## clean ruthenium (0001) surface, reaction Hf(MeCp)2Me(OMe) → C14H19HfO* + H* (by C-H scission; Hf(MeCp)2Me(OMe) = methoxo(methyl)bis(methylcyclopentadienyl)hafnium) at a full inhibitor layer of aniline (bound by aniline → C6H6N* + ½ H2; 1.9 per nm²), less one molecule per cell,, slab cell with a surface area of 1.57 nm²
optB88-vdW//r²SCAN+rVV10 results
remark: not checked against measurements; an unconfirmed saddle; other bonds change too
transition-state energy relative to the separated reactants: -1.06 eV
activation energy from the adsorbed state: 0.32 eV
TS energy on the inhibited surface relative to that on the uninhibited surface, each at its best site: 0.51 eV

## unpassivated germanium (100) in the p(2×2) tilted-dimer structure, surface Ge atom (bonded to 3 Ge, and to Si of the adsorbate; 0.4 Å below the adsorbate-free surface's top heavy atom; one of 2 alike) beside reacted Si2H6 (split into 2 × SiH3 (on Ge)), surface concentration Γ = 0.78 nm⁻²
r²SCAN ΔSCF on r²SCAN+rVV10 geometries results
remark: its lab check passed, but had no case like this; a 3p hole stands in for the 3d one; other products may be lower
E<sub>B</sub>(Ge 3d5/2) (adsorbate-free surface E<sub>vac</sub> = 0, calibrated to one experimental line): 33.67 eV
XPS chemical shift of Ge 3d5/2 from the substrate component: -0.13 eV
Ge 3d5/2 initial-state shift vs. the substrate line: -0.25 eV
final-state component of the Ge 3d5/2 CLS (referenced to the substrate line): 0.12 eV

## isolated system of one neutral titanium atom and one neutral rhodium atom, lowest electronic state found, head-on collision, vs. center-of-mass energy
scalar-relativistic Hartree-Fock results
remark: not checked against measurements
distance of closest approach r<sub>0</sub> at E = 3 eV: 1.787 angstrom
distance of closest approach r<sub>0</sub> at E = 10 eV: 1.477 angstrom
distance of closest approach r<sub>0</sub> at E = 30 eV: 1.261 angstrom
distance of closest approach r<sub>0</sub> at E = 100 eV: 1.014 angstrom
distance of closest approach r<sub>0</sub> at E = 300 eV: 0.802 angstrom
distance of closest approach r<sub>0</sub> at E = 1000 eV: 0.592 angstrom

## amorphous oxide with a metal composition of In:Ga:Zn = 2:1:1, O atom (bonded to 2 In and 1 Ga; 3.12 Å from the defect) at interstitial H (charge -1; as a hydroxyl; nearest metals Zn at 2.5 Å, Ga at 2.8 Å, In at 2.8 Å, In at 3.0 Å and In at 3.0 Å)
HSE06 on r²SCAN geometries results
remark: such values missed their lab check; a learned potential made the glass; it may ionize in a larger cell; metals trap two of the electrons, and in HSE06 such forms are almost never as stable as charge +1
C_Q(¹⁷O): 5.33 MHz